DFT results

compound & symmetry & system & theory & remark & HSE06 mean hole effective mass m$_h$* [m_0] \\
\hline
BaIn$_2$P$_2$ & P6$_3$/mmc & carriers: holes & HSE06 with spin-orbit coupling where it matters, averaged at 300 K, over all directions & - & 0.17 \\
Sr6PbFe4O10Br4Cl2 & P-4m2 & carriers: holes & HSE06 with spin-orbit coupling where it matters, averaged at 300 K, over all directions & without spin-orbit coupling & 0.42 \\
CdSn$_2$I$_6$ & C2/m & - & HSE06 with spin-orbit coupling where it matters, averaged at 300 K, over all directions & - & 1.19 \\
K$_6$NaMg$_7$H$_8$F$_{13}$ & P4mm & - & HSE06 with spin-orbit coupling where it matters, averaged at 300 K, over all directions & - & 0.92 \\
CdRe$_2$O$_8$ & P$\bar{3}$m1 & carriers: holes & HSE06 with spin-orbit coupling where it matters, averaged at 300 K, over all directions & - & 4.10 \\
MnAlSi & Fdd2 & - & HSE06 with spin-orbit coupling where it matters, averaged at 300 K, over all directions & without spin-orbit coupling & 0.45 \\
Ag$_2$MgTe$_2$ & P$\bar{3}$m1 & - & HSE06 with spin-orbit coupling where it matters, averaged at 300 K, over all directions & - & 0.75 \\
PbF2 & Fm-3m & - & HSE06 with spin-orbit coupling where it matters, averaged at 300 K & - & 3.85 \\
MoSiN$_4$ & R3m & - & HSE06 with spin-orbit coupling where it matters, averaged at 300 K, over all directions & - & 0.68 \\
ordered ZrTe$_{0.25}$S$_{2.75}$ & Pm & carriers: holes & HSE06 with spin-orbit coupling where it matters, averaged at 300 K, over all directions & - & 0.36 \\
Mg$_2$ZnBN$_3$ & P6$_3$/mmc & - & HSE06 with spin-orbit coupling where it matters, averaged at 300 K, over all directions & - & 0.89 \\
DyAgSe$_2$ & I4$_1$md & - & HSE06 with spin-orbit coupling where it matters, averaged at 300 K, over all directions & without spin-orbit coupling & 0.41 \\